TPSS gives Pb2SSe (P4/mmm, no. 123) (uniaxial strain ∥ [001]: +3%) a lowest optical phonon at the zone centre (negative if imaginary) of -60.14 cm⁻¹. rVV10 predicts that Ge2Au2Te5 (P-3m1, no. 164) (fixed Ge2Sb2Te5 cell) has a mean distance to the nearest neighbour of 2.966 Å and a mean distance from the Au site to its 6 nearest neighbours of 2.981 Å. r²SCAN predicts that AlSc2N3 (P-3m1, no. 164) (remark: without LO-TO splitting) has a top optical phonon of 718 cm⁻¹. GGA-PBEsol gives Sn2WZrS8 (C2/m, no. 12) (sheared by +1.12% between the [010] and [001] axes) a density of states within about 0.4 eV of the Fermi level of 0.384 states/eV per atom. GGA-PBEsol predicts that 2H-AlCuO2 has a shear modulus (Hill average) of 83.11 GPa, a Young's modulus (Hill average) of 216.4 GPa, an elastic constant C11 of 300.4 GPa, an elastic constant C12 of 77.24 GPa and an elastic constant C13 of 94.60 GPa. GGA-PBEsol gives NbAlC2 (P4/mmm) an elastic Debye temperature of 797.1 K. PW91 gives a freestanding sheet of TiSSe a work function of 5.53 eV. rev-vdW-DF2 gives GeBi4Te7 (P-3m1, no. 164) ((0001)-plane biaxial strain: -3%) a lattice constant a of 4.263 Å, a lattice constant c of 24.90 Å, a density of 7.635 g/cm³, a mean distance to the nearest neighbour of 3.053 Å, a shortest distance from Ge to its first shell of neighbours of 2.986 Å and a longest distance from Ge to its first shell of neighbours of 2.986 Å. In experiments on unstrained GeBi4Te7 (GeSb4Te7 type, trigonal, P-3m1), a = 4.36 Å. In experiments on unstrained GeBi4Te7 (trigonal, P-3m1), the density is 7.638 g/cm³ (calculated from lattice parameters). Tersoff (force field) predicts that SiGe7 (P-43m, no. 215) ((111)-plane biaxial strain: -0.8%) has a lowest optical phonon at the zone centre (negative if imaginary) of 156.8 cm⁻¹. MACE-MPA-0 (machine-learned potential) predicts that Ti3ZrSi2Ge2 (Pm, no. 6) has a volume of 16.1 Å³ per atom. PET-OMat-S (machine-learned potential) gives Sn2AuNi2Cu (P-3m1, no. 164) a shear modulus (Hill average) of 16.89 GPa, a Young's modulus (Hill average) of 48.38 GPa, an elastic constant C11 of 161.1 GPa, an elastic constant C12 of 118.8 GPa, an elastic constant C13 of 83.72 GPa and an elastic constant C33 of 180.3 GPa. DFT-LDA predicts that InAs (Cmcm, no. 63) has a density of states within about 0.4 eV of the Fermi level of 0.389 states/eV per atom. SevenNet-0 (machine-learned potential) predicts that KPdIn (F-43m) has a shear modulus (Hill average) of 10.72 GPa, a Young's modulus (Hill average) of 28.86 GPa, an elastic constant C11 of 59.76 GPa, an elastic constant C12 of 17.03 GPa, an elastic constant C44 of 6.49 GPa and a Poisson's ratio (Hill average) of 0.346. GGA-PBE predicts that VO2(B) (C2/m) has a density of states within about 0.4 eV of the Fermi level of 0.392 states/eV per atom, a spin polarisation near the Fermi level of 97.76 % and a largest spin moment on one atom of 1.349 μB. HSE06@PBE predicts that SnSiO4 (C2) (+3% biaxial strain in the (100) plane, other dimensions held) has a computed smallest direct gap of 4.550 eV. PBE+D3(BJ) predicts that Sb2Te3 (R-3m, no. 166) (under 1.5 GPa) has a lattice constant a of 4.224 Å, a lattice constant c of 29.35 Å, a density of 6.878 g/cm³, a mean distance to the nearest neighbour of 3.010 Å, a shortest distance from Te to its first shell of neighbours of 2.983 Å and a longest distance from Te to its first shell of neighbours of 3.118 Å. Experiment gives Sb2Te3 (R-3m) at ambient pressure a density of 6.44 g/cm³ (298 K). Experiment gives Sb2Te3 (trigonal, R-3m) at ambient pressure a = 4.252 Å.